Relaxed structures from a DFT study of a neutral Al atom on Si's site in H-covered Si(001)-2×1, strained by −3.0% in its plane

They can include metastable forms, forms that only their symmetry keeps from distorting, and reference structures, such as a clean host or a free molecule. Many lattices were held, and may come from another functional. Learned potentials proposed many of the starting structures, and made any amorphous part.

A slab (1 Al, 48 H and 223 Si atoms, net moment 1 μB), relaxed in r2SCAN+rVV10 with the first 64 atoms held:
272
Lattice="14.9135 0 0 0 14.9135 0 0 0 32.5" pbc="T T F"
H 1.111 1.864 6
H 2.618 1.864 6
H 4.839 1.864 6
H 6.346 1.864 6
H 8.568 1.864 6
H 10.074 1.864 6
H 12.296 1.864 6
H 13.803 1.864 6
H 1.111 5.593 6
H 2.618 5.593 6
H 4.839 5.593 6
H 6.346 5.593 6
H 8.568 5.593 6
H 10.074 5.593 6
H 12.296 5.593 6
H 13.803 5.593 6
H 1.111 9.321 6
H 2.618 9.321 6
H 4.839 9.321 6
H 6.346 9.321 6
H 8.568 9.321 6
H 10.074 9.321 6
H 12.296 9.321 6
H 13.803 9.321 6
H 1.111 13.049 6
H 2.618 13.049 6
H 4.839 13.049 6
H 6.346 13.049 6
H 8.568 13.049 6
H 10.074 13.049 6
H 12.296 13.049 6
H 13.803 13.049 6
Si 0 1.864 6.993
Si 3.728 1.864 6.993
Si 7.457 1.864 6.993
Si 11.185 1.864 6.993
Si 0 5.593 6.993
Si 3.728 5.593 6.993
Si 7.457 5.593 6.993
Si 11.185 5.593 6.993
Si 0 9.321 6.993
Si 3.728 9.321 6.993
Si 7.457 9.321 6.993
Si 11.185 9.321 6.993
Si 0 13.049 6.993
Si 3.728 13.049 6.993
Si 7.457 13.049 6.993
Si 11.185 13.049 6.993
Si 0 0 8.38
Si 3.728 0 8.38
Si 7.457 0 8.38
Si 11.185 0 8.38
Si 0 3.728 8.38
Si 3.728 3.728 8.38
Si 7.457 3.728 8.38
Si 11.185 3.728 8.38
Si 0 7.457 8.38
Si 3.728 7.457 8.38
Si 7.457 7.457 8.38
Si 11.185 7.457 8.38
Si 0 11.185 8.38
Si 3.728 11.185 8.38
Si 7.457 11.185 8.38
Si 11.185 11.185 8.38
Si 1.865 0 9.762
Si 5.592 0 9.768
Si 9.322 0 9.762
Si 13.048 0 9.768
Si 1.865 3.729 9.763
Si 5.593 3.729 9.769
Si 9.321 3.728 9.762
Si 13.049 3.729 9.769
Si 1.865 7.457 9.762
Si 5.592 7.457 9.769
Si 9.322 7.457 9.762
Si 13.048 7.457 9.769
Si 1.864 11.186 9.763
Si 5.592 11.185 9.769
Si 9.321 11.185 9.763
Si 13.049 11.185 9.769
Si 1.865 1.864 11.146
Si 9.322 1.864 11.146
Si 1.865 5.593 11.146
Si 9.322 5.593 11.146
Si 1.864 9.322 11.146
Si 9.321 9.321 11.146
Si 9.321 13.05 11.146
Si 1.865 13.05 11.146
Si 5.592 1.864 11.158
Si 13.049 1.864 11.158
Si 5.592 5.593 11.158
Si 13.049 5.593 11.158
Si 5.592 9.321 11.158
Si 13.048 9.321 11.158
Si 5.592 13.05 11.158
Si 13.048 13.05 11.158
Si 0.006 1.863 12.538
Si 3.722 1.864 12.539
Si 7.464 1.864 12.538
Si 11.179 1.865 12.54
Si 0.007 5.593 12.538
Si 3.722 5.594 12.54
Si 7.464 5.593 12.538
Si 11.178 5.593 12.54
Si 0.006 9.321 12.538
Si 3.721 9.322 12.539
Si 7.463 9.321 12.538
Si 11.178 9.322 12.54
Si 7.463 13.05 12.538
Si 0.006 13.051 12.538
Si 3.722 13.051 12.54
Si 11.178 13.051 12.539
Si 0.01 0.001 13.927
Si 3.72 0.001 13.928
Si 7.469 0 13.927
Si 11.175 0.001 13.927
Si 0.01 3.728 13.924
Si 3.715 3.729 13.926
Si 7.467 3.728 13.925
Si 11.173 3.729 13.927
Si 0.01 7.457 13.926
Si 3.716 7.458 13.927
Si 7.468 7.457 13.926
Si 11.173 7.457 13.927
Si 0.009 11.186 13.924
Si 3.715 11.187 13.926
Si 7.467 11.186 13.926
Si 11.172 11.187 13.926
Si 1.865 0.001 15.334
Si 5.596 0.001 15.295
Si 9.321 0.001 15.336
Si 13.048 0.001 15.295
Si 1.862 3.728 15.335
Si 5.592 3.729 15.29
Si 9.32 3.729 15.336
Si 13.049 3.728 15.291
Si 1.863 7.458 15.335
Si 5.592 7.458 15.291
Si 9.32 7.458 15.336
Si 13.049 7.458 15.292
Si 1.861 11.187 15.334
Si 5.591 11.187 15.29
Si 9.32 11.186 15.336
Si 13.048 11.187 15.291
Si 1.863 1.864 16.731
Si 5.595 1.867 16.674
Si 9.323 1.865 16.733
Si 13.048 1.866 16.673
Si 1.863 5.593 16.73
Si 5.593 5.593 16.67
Si 9.323 5.593 16.732
Si 13.051 5.592 16.669
Si 1.863 9.323 16.729
Si 5.593 9.323 16.67
Si 9.323 9.322 16.733
Si 13.051 9.323 16.67
Si 5.595 13.048 16.674
Si 13.048 13.049 16.673
Si 1.863 13.052 16.73
Si 9.323 13.05 16.733
Si 3.76 1.865 18.087
Si 7.429 1.869 18.091
Si 11.215 1.868 18.093
Si 14.882 1.865 18.089
Si 3.759 5.593 18.085
Si 7.426 5.594 18.087
Si 11.22 5.593 18.088
Si 14.883 5.594 18.088
Si 3.758 9.323 18.084
Si 7.426 9.322 18.087
Si 11.219 9.322 18.088
Si 14.883 9.324 18.088
Si 7.429 13.047 18.091
Si 11.215 13.047 18.093
Si 3.759 13.052 18.087
Si 14.882 13.052 18.088
Si 3.774 0.001 19.478
Si 7.413 0.001 19.478
Si 11.233 0.001 19.477
Si 14.867 0.002 19.478
Si 3.774 3.73 19.474
Si 7.42 3.735 19.484
Si 11.23 3.733 19.481
Si 14.869 3.729 19.475
Si 3.773 7.458 19.471
Si 7.413 7.458 19.478
Si 11.239 7.457 19.475
Si 14.87 7.459 19.475
Si 3.774 11.186 19.474
Si 7.42 11.181 19.484
Si 11.231 11.182 19.482
Si 14.87 11.189 19.475
Si 1.864 0.002 20.777
Si 9.323 0.001 20.774
Si 1.865 3.731 20.775
Si 9.326 3.75 20.791
Si 1.866 7.459 20.774
Si 9.328 7.457 20.768
Si 1.865 11.187 20.775
Si 9.326 11.165 20.791
Si 5.594 3.732 20.943
Si 13.053 3.731 20.95
Si 5.589 7.459 20.943
Si 5.594 11.186 20.943
Si 13.054 11.187 20.949
Si 5.595 0.002 20.951
Si 13.05 0.002 20.955
Si 13.056 7.459 20.952
Si 1.864 1.867 22.132
Si 9.325 1.87 22.129
Si 1.866 5.595 22.131
Si 1.867 9.323 22.132
Si 9.325 13.045 22.129
Si 1.864 13.051 22.132
Si 9.321 5.619 22.16
Si 9.322 9.295 22.16
Si 5.591 1.871 22.372
Si 13.049 1.868 22.372
Si 5.597 5.595 22.371
Si 13.049 5.592 22.368
Si 5.597 9.323 22.372
Si 13.051 9.327 22.368
Si 5.591 13.047 22.372
Si 13.049 13.049 22.373
Si 0.095 1.867 23.645
Si 3.633 1.868 23.644
Si 7.554 1.88 23.634
Si 11.089 1.873 23.647
Si 0.095 5.598 23.641
Si 3.637 5.596 23.64
Si 7.54 5.661 23.643
Si 0.096 9.32 23.642
Si 3.638 9.322 23.641
Si 7.54 9.256 23.643
Si 7.554 13.036 23.634
Si 11.089 13.044 23.647
Si 0.096 13.05 23.646
Si 3.633 13.05 23.645
Si 11.106 5.633 23.659
Si 11.107 9.285 23.657
Si 0.67 0.002 24.91
Si 3.061 0.003 24.908
Si 8.131 0.001 24.912
Si 10.518 0.002 24.91
Si 0.67 3.734 24.906
Si 3.062 3.735 24.907
Si 8.136 3.768 24.904
Si 10.523 3.751 24.903
Si 0.673 7.459 24.909
Si 3.065 7.459 24.908
Si 8.135 11.148 24.904
Si 0.67 11.183 24.907
Si 3.062 11.184 24.908
Si 10.523 11.165 24.903
Si 10.647 7.46 25.027
Al 8.163 7.457 25.279
H 11.551 7.46 26.217
H 0.091 0.003 26.284
H 3.644 0.003 26.281
H 7.542 0.001 26.281
H 11.097 0.002 26.284
H 0.09 3.733 26.28
H 3.644 3.732 26.279
H 7.554 3.736 26.276
H 11.094 3.733 26.281
H 0.094 7.458 26.283
H 3.648 7.459 26.279
H 0.09 11.184 26.281
H 3.644 11.187 26.28
H 7.552 11.179 26.276
H 11.095 11.182 26.28
H 7.438 7.457 26.693

A slab (1 Al, 48 H and 223 Si atoms, net moment 1 μB), relaxed in r2SCAN+rVV10 with the first 64 atoms held:
272
Lattice="14.9135 0 0 0 14.9135 0 0 0 32.5" pbc="T T F"
H 1.111 1.864 6
H 2.618 1.864 6
H 4.839 1.864 6
H 6.346 1.864 6
H 8.568 1.864 6
H 10.074 1.864 6
H 12.296 1.864 6
H 13.803 1.864 6
H 1.111 5.593 6
H 2.618 5.593 6
H 4.839 5.593 6
H 6.346 5.593 6
H 8.568 5.593 6
H 10.074 5.593 6
H 12.296 5.593 6
H 13.803 5.593 6
H 1.111 9.321 6
H 2.618 9.321 6
H 4.839 9.321 6
H 6.346 9.321 6
H 8.568 9.321 6
H 10.074 9.321 6
H 12.296 9.321 6
H 13.803 9.321 6
H 1.111 13.049 6
H 2.618 13.049 6
H 4.839 13.049 6
H 6.346 13.049 6
H 8.568 13.049 6
H 10.074 13.049 6
H 12.296 13.049 6
H 13.803 13.049 6
Si 0 1.864 6.993
Si 3.728 1.864 6.993
Si 7.457 1.864 6.993
Si 11.185 1.864 6.993
Si 0 5.593 6.993
Si 3.728 5.593 6.993
Si 7.457 5.593 6.993
Si 11.185 5.593 6.993
Si 0 9.321 6.993
Si 3.728 9.321 6.993
Si 7.457 9.321 6.993
Si 11.185 9.321 6.993
Si 0 13.049 6.993
Si 3.728 13.049 6.993
Si 7.457 13.049 6.993
Si 11.185 13.049 6.993
Si 0 0 8.38
Si 3.728 0 8.38
Si 7.457 0 8.38
Si 11.185 0 8.38
Si 0 3.728 8.38
Si 3.728 3.728 8.38
Si 7.457 3.728 8.38
Si 11.185 3.728 8.38
Si 0 7.457 8.38
Si 3.728 7.457 8.38
Si 7.457 7.457 8.38
Si 11.185 7.457 8.38
Si 0 11.185 8.38
Si 3.728 11.185 8.38
Si 7.457 11.185 8.38
Si 11.185 11.185 8.38
Si 1.865 0 9.762
Si 5.592 0 9.768
Si 9.321 0.001 9.762
Si 13.048 0 9.768
Si 1.865 3.728 9.762
Si 5.592 3.729 9.769
Si 9.321 3.729 9.762
Si 13.049 3.728 9.769
Si 1.865 7.457 9.762
Si 5.592 7.457 9.769
Si 9.321 7.457 9.762
Si 13.048 7.457 9.769
Si 1.865 11.185 9.762
Si 5.592 11.185 9.769
Si 9.321 11.185 9.762
Si 13.049 11.185 9.769
Si 1.865 1.864 11.146
Si 9.321 1.865 11.146
Si 1.865 5.593 11.146
Si 9.321 5.593 11.146
Si 1.864 9.321 11.146
Si 9.321 9.321 11.146
Si 1.865 13.049 11.146
Si 9.321 13.05 11.146
Si 5.592 1.864 11.158
Si 13.048 1.864 11.158
Si 5.592 5.593 11.159
Si 13.048 5.593 11.158
Si 5.592 9.321 11.158
Si 13.048 9.321 11.159
Si 5.591 13.049 11.158
Si 13.047 13.05 11.157
Si 0.007 1.863 12.538
Si 3.722 1.865 12.54
Si 7.463 1.864 12.538
Si 11.177 1.865 12.54
Si 0.006 5.594 12.537
Si 3.721 5.593 12.54
Si 7.463 5.593 12.538
Si 11.177 5.594 12.54
Si 0.006 9.322 12.539
Si 3.721 9.321 12.54
Si 7.462 9.32 12.539
Si 11.177 9.321 12.54
Si 7.462 13.05 12.538
Si 0.006 13.05 12.535
Si 3.722 13.05 12.54
Si 11.176 13.05 12.539
Si 0.011 -0.001 13.925
Si 3.719 0.001 13.929
Si 7.467 0 13.927
Si 11.171 0 13.927
Si 0.009 3.729 13.924
Si 3.715 3.729 13.928
Si 7.466 3.729 13.926
Si 11.171 3.729 13.926
Si 0.01 7.457 13.925
Si 3.716 7.457 13.928
Si 7.466 7.457 13.928
Si 11.171 7.457 13.928
Si 0.009 11.188 13.924
Si 3.716 11.186 13.928
Si 7.465 11.185 13.926
Si 11.169 11.186 13.926
Si 1.864 0 15.335
Si 5.594 0.002 15.295
Si 9.318 0.001 15.337
Si 1.86 3.731 15.335
Si 5.591 3.73 15.292
Si 9.318 3.73 15.336
Si 13.048 3.729 15.289
Si 1.862 7.458 15.336
Si 5.591 7.457 15.294
Si 9.318 7.455 15.338
Si 13.048 7.457 15.29
Si 1.862 11.19 15.335
Si 5.592 11.185 15.294
Si 9.317 11.184 15.337
Si 13.047 11.187 15.288
Si 13.049 14.912 15.288
Si 1.861 1.865 16.73
Si 5.593 1.867 16.676
Si 9.318 1.866 16.733
Si 13.048 1.863 16.664
Si 1.862 5.595 16.733
Si 5.592 5.593 16.676
Si 9.318 5.592 16.736
Si 13.048 5.593 16.669
Si 1.859 9.326 16.729
Si 5.591 9.321 16.676
Si 9.316 9.32 16.734
Si 13.046 9.324 16.665
Si 5.595 13.05 16.677
Si 9.32 13.049 16.733
Si 13.051 13.049 16.67
Si 1.871 13.052 16.736
Si 3.755 1.868 18.087
Si 7.426 1.875 18.095
Si 11.218 1.865 18.083
Si 14.877 1.866 18.085
Si 3.756 5.596 18.09
Si 7.424 5.592 18.095
Si 11.217 5.592 18.088
Si 14.879 5.595 18.088
Si 3.752 9.325 18.086
Si 7.423 9.314 18.096
Si 11.215 9.318 18.085
Si 14.876 9.325 18.084
Si 7.427 13.05 18.096
Si 11.217 13.049 18.087
Si 3.766 13.053 18.099
Si 14.886 13.051 18.086
Si 3.781 0.009 19.486
Si 7.415 0.007 19.483
Si 11.234 0.002 19.471
Si 14.874 0.002 19.473
Si 3.77 3.729 19.478
Si 7.411 3.734 19.497
Si 11.228 3.726 19.472
Si 14.859 3.729 19.473
Si 3.767 7.464 19.476
Si 7.41 7.452 19.496
Si 11.225 7.457 19.474
Si 14.859 7.463 19.473
Si 3.78 11.183 19.485
Si 7.414 11.181 19.484
Si 11.233 11.183 19.471
Si 14.872 11.188 19.474
Si 1.867 0.005 20.778
Si 9.328 0.008 20.775
Si 1.853 3.73 20.771
Si 9.331 3.752 20.784
Si 9.327 7.426 20.787
Si 1.853 7.462 20.771
Si 1.867 11.186 20.777
Si 9.327 11.174 20.777
Si 13.053 11.189 20.943
Si 13.054 14.912 20.943
Si 5.602 0.018 20.962
Si 5.58 3.747 20.956
Si 13.043 3.735 20.95
Si 5.577 7.444 20.953
Si 13.043 7.454 20.95
Si 5.6 11.175 20.962
Si 1.871 1.87 22.134
Si 9.336 1.88 22.13
Si 1.804 5.596 22.122
Si 1.87 9.321 22.134
Si 9.334 9.3 22.129
Si 9.329 13.049 22.121
Si 1.868 13.052 22.132
Si 9.28 5.586 22.176
Si 5.606 1.889 22.395
Si 13.061 1.862 22.358
Si 5.548 5.598 22.392
Si 13.023 5.595 22.381
Si 5.603 9.303 22.393
Si 13.059 9.326 22.36
Si 5.593 13.053 22.373
Si 13.056 13.05 22.366
Si 0.098 1.866 23.641
Si 11.113 1.867 23.636
Si 3.572 5.595 23.605
Si 11.073 5.593 23.649
Si 0.096 9.325 23.641
Si 7.579 9.29 23.648
Si 11.109 9.318 23.637
Si 0.098 13.053 23.644
Si 3.635 13.052 23.647
Si 7.559 13.052 23.626
Si 11.097 13.05 23.637
Si 3.636 1.875 23.654
Si 7.582 1.898 23.651
Si 0.058 5.596 23.65
Si 3.635 9.314 23.655
Al 7.485 5.595 23.81
Si 0.67 0.004 24.908
Si 3.061 0.005 24.91
Si 8.147 0.006 24.907
Si 10.532 0.004 24.908
Si 0.649 3.731 24.909
Si 3.038 3.745 24.903
Si 10.588 3.715 24.95
Si 3.037 7.445 24.904
Si 0.648 7.46 24.911
Si 0.67 11.188 24.908
Si 3.062 11.186 24.91
Si 8.144 11.183 24.904
Si 10.528 11.183 24.906
Si 10.579 7.47 24.95
Si 8.221 3.643 25.101
Si 8.211 7.55 25.106
H 0.088 0.002 26.282
H 3.64 -0.001 26.285
H 7.557 0.001 26.277
H 0.064 3.717 26.281
H 11.272 3.703 26.276
H 3.628 3.768 26.273
H 3.628 7.421 26.274
H 0.062 7.473 26.282
H 11.264 7.481 26.276
H 0.088 11.189 26.281
H 3.64 11.192 26.285
H 7.554 11.186 26.274
H 11.111 11.188 26.279
H 11.116 14.912 26.28
H 7.748 3.379 26.492
H 7.743 7.826 26.496

A slab (1 Al, 48 H and 223 Si atoms, net moment 1 μB), relaxed in r2SCAN+rVV10 with the first 64 atoms held:
272
Lattice="14.9135 0 0 0 14.9135 0 0 0 32.5" pbc="T T F"
H 1.111 1.864 6
H 2.618 1.864 6
H 4.839 1.864 6
H 6.346 1.864 6
H 8.568 1.864 6
H 10.074 1.864 6
H 12.296 1.864 6
H 13.803 1.864 6
H 1.111 5.593 6
H 2.618 5.593 6
H 4.839 5.593 6
H 6.346 5.593 6
H 8.568 5.593 6
H 10.074 5.593 6
H 12.296 5.593 6
H 13.803 5.593 6
H 1.111 9.321 6
H 2.618 9.321 6
H 4.839 9.321 6
H 6.346 9.321 6
H 8.568 9.321 6
H 10.074 9.321 6
H 12.296 9.321 6
H 13.803 9.321 6
H 1.111 13.049 6
H 2.618 13.049 6
H 4.839 13.049 6
H 6.346 13.049 6
H 8.568 13.049 6
H 10.074 13.049 6
H 12.296 13.049 6
H 13.803 13.049 6
Si 0 1.864 6.993
Si 3.728 1.864 6.993
Si 7.457 1.864 6.993
Si 11.185 1.864 6.993
Si 0 5.593 6.993
Si 3.728 5.593 6.993
Si 7.457 5.593 6.993
Si 11.185 5.593 6.993
Si 0 9.321 6.993
Si 3.728 9.321 6.993
Si 7.457 9.321 6.993
Si 11.185 9.321 6.993
Si 0 13.049 6.993
Si 3.728 13.049 6.993
Si 7.457 13.049 6.993
Si 11.185 13.049 6.993
Si 0 0 8.38
Si 3.728 0 8.38
Si 7.457 0 8.38
Si 11.185 0 8.38
Si 0 3.728 8.38
Si 3.728 3.728 8.38
Si 7.457 3.728 8.38
Si 11.185 3.728 8.38
Si 0 7.457 8.38
Si 3.728 7.457 8.38
Si 7.457 7.457 8.38
Si 11.185 7.457 8.38
Si 0 11.185 8.38
Si 3.728 11.185 8.38
Si 7.457 11.185 8.38
Si 11.185 11.185 8.38
Si 1.865 0 9.763
Si 5.592 0 9.768
Si 9.322 0 9.763
Si 13.048 0.001 9.768
Si 1.865 3.728 9.763
Si 5.592 3.729 9.769
Si 9.321 3.728 9.763
Si 13.049 3.728 9.769
Si 1.865 7.457 9.763
Si 5.592 7.457 9.768
Si 9.322 7.457 9.763
Si 13.048 7.457 9.769
Si 1.864 11.185 9.763
Si 5.592 11.185 9.768
Si 9.321 11.185 9.763
Si 13.049 11.184 9.768
Si 1.864 1.864 11.147
Si 9.322 1.864 11.147
Si 1.864 5.593 11.146
Si 9.322 5.593 11.147
Si 1.863 9.322 11.147
Si 9.321 9.321 11.147
Si 1.863 13.05 11.147
Si 9.322 13.049 11.148
Si 5.592 1.864 11.158
Si 13.049 1.863 11.158
Si 5.592 5.593 11.158
Si 13.048 5.593 11.157
Si 5.591 9.321 11.158
Si 13.048 9.321 11.159
Si 5.591 13.049 11.157
Si 13.048 13.049 11.154
Si 0.006 1.863 12.539
Si 3.722 1.864 12.539
Si 7.463 1.863 12.538
Si 11.178 1.864 12.541
Si 0.005 5.593 12.538
Si 3.721 5.593 12.539
Si 7.463 5.593 12.538
Si 11.179 5.593 12.54
Si 0.005 9.321 12.539
Si 3.721 9.321 12.539
Si 7.462 9.32 12.538
Si 11.178 9.322 12.541
Si 3.722 13.05 12.539
Si 11.181 13.05 12.538
Si 0.002 13.05 12.536
Si 7.461 13.05 12.538
Si 3.718 0 13.929
Si 7.466 0 13.928
Si 0.007 3.729 13.925
Si 3.714 3.729 13.928
Si 7.466 3.728 13.926
Si 11.174 3.728 13.927
Si 0.008 7.457 13.926
Si 3.715 7.457 13.928
Si 7.466 7.457 13.927
Si 11.175 7.457 13.927
Si 0.006 11.188 13.925
Si 3.715 11.186 13.928
Si 7.464 11.185 13.927
Si 11.174 11.187 13.927
Si 0.008 14.912 13.926
Si 11.177 14.912 13.928
Si 5.592 0.001 15.297
Si 13.049 0.004 15.298
Si 1.859 3.73 15.334
Si 5.591 3.73 15.291
Si 9.32 3.727 15.334
Si 13.048 3.729 15.295
Si 1.86 7.459 15.334
Si 5.59 7.457 15.292
Si 9.321 7.456 15.333
Si 13.048 7.456 15.296
Si 1.859 11.192 15.331
Si 5.59 11.186 15.295
Si 9.318 11.189 15.332
Si 13.047 11.183 15.297
Si 1.862 14.911 15.332
Si 9.321 14.907 15.332
Si 1.857 1.862 16.724
Si 5.592 1.869 16.679
Si 9.327 1.859 16.724
Si 13.049 1.869 16.68
Si 1.861 5.594 16.731
Si 5.591 5.593 16.677
Si 9.321 5.591 16.731
Si 13.048 5.592 16.676
Si 1.854 9.328 16.724
Si 5.59 9.319 16.678
Si 9.325 9.324 16.724
Si 13.047 9.318 16.679
Si 9.312 13.048 16.737
Si 13.048 13.05 16.672
Si 1.869 13.051 16.736
Si 5.591 13.05 16.683
Si 3.747 1.864 18.08
Si 7.437 1.861 18.08
Si 11.212 1.869 18.095
Si 14.886 1.872 18.095
Si 3.753 5.595 18.087
Si 7.428 5.592 18.088
Si 11.213 5.592 18.093
Si 14.882 5.594 18.093
Si 3.744 9.327 18.079
Si 7.435 9.324 18.081
Si 11.21 9.315 18.094
Si 14.883 9.318 18.095
Si 7.419 13.048 18.105
Si 11.21 13.049 18.086
Si 3.761 13.052 18.105
Si 14.885 13.051 18.086
Si 3.774 0.012 19.493
Si 7.407 0.01 19.492
Si 14.872 0.001 19.472
Si 3.763 3.725 19.477
Si 7.423 3.721 19.477
Si 11.222 3.733 19.487
Si 14.878 3.736 19.487
Si 3.761 7.467 19.477
Si 7.42 7.462 19.477
Si 11.22 7.451 19.487
Si 14.876 7.454 19.486
Si 3.774 11.177 19.492
Si 7.407 11.175 19.493
Si 11.224 11.186 19.472
Si 14.871 11.189 19.473
Si 11.224 14.912 19.473
Si 1.86 0.009 20.785
Si 9.321 0.004 20.784
Si 9.319 3.746 20.802
Si 1.868 3.751 20.803
Si 1.865 7.441 20.802
Si 9.316 7.435 20.803
Si 1.86 11.183 20.783
Si 9.321 11.178 20.784
Si 5.594 3.723 20.902
Si 13.05 3.73 20.945
Si 5.59 7.465 20.902
Si 13.048 7.459 20.946
Si 13.047 11.196 20.935
Si 13.048 14.906 20.935
Si 5.591 0.025 20.972
Si 5.591 11.163 20.973
Si 1.861 1.875 22.142
Si 9.323 1.87 22.141
Si 1.858 9.317 22.14
Si 9.321 9.311 22.141
Si 9.32 13.048 22.132
Si 1.863 13.053 22.132
Si 1.871 5.597 22.198
Si 9.314 5.59 22.199
Si 13.049 1.852 22.345
Si 13.047 9.337 22.346
Si 5.593 1.907 22.414
Si 13.049 5.595 22.36
Si 5.59 9.281 22.414
Si 5.591 13.051 22.385
Si 13.049 13.051 22.363
Al 5.593 5.593 22.497
Si 0.075 1.859 23.634
Si 11.11 1.857 23.633
Si 0.073 9.331 23.634
Si 11.108 9.329 23.633
Si 0.091 13.053 23.641
Si 3.629 13.053 23.647
Si 7.554 13.05 23.648
Si 11.092 13.05 23.64
Si 3.614 1.9 23.672
Si 7.572 1.897 23.673
Si 0.06 5.595 23.657
Si 11.125 5.594 23.656
Si 3.611 9.293 23.671
Si 7.568 9.288 23.673
Si 3.579 5.597 23.783
Si 7.607 5.591 23.784
Si 0.661 0.003 24.907
Si 3.053 0.009 24.909
Si 8.132 0.005 24.91
Si 10.525 0.001 24.905
Si 0.573 3.716 24.93
Si 10.614 3.714 24.929
Si 0.573 7.474 24.93
Si 10.611 7.473 24.93
Si 0.659 11.188 24.905
Si 3.051 11.184 24.908
Si 8.13 11.18 24.909
Si 10.523 11.186 24.904
Si 2.955 3.719 24.989
Si 8.232 3.715 24.99
Si 2.955 7.475 24.988
Si 8.228 7.47 24.99
H 0.077 0 26.28
H 11.255 3.692 26.276
H 14.846 3.694 26.277
H 11.252 7.495 26.277
H 14.846 7.496 26.277
H 0.076 11.19 26.278
H 3.626 11.193 26.285
H 7.558 11.19 26.286
H 11.107 11.188 26.277
H 3.628 14.911 26.285
H 7.559 14.909 26.287
H 11.11 14.912 26.277
H 3.512 3.657 26.372
H 7.675 3.653 26.372
H 3.512 7.537 26.371
H 7.671 7.531 26.372
